DFT results

SnPb2Ge3Se6, sheet by HSE06 (remark: doubtful) => CBM depth below vacuum 3.6 eV
C3GeSi4 [Pm] by GFN1-xTB (tight binding) => theoretical band-gap energy 0.0 eV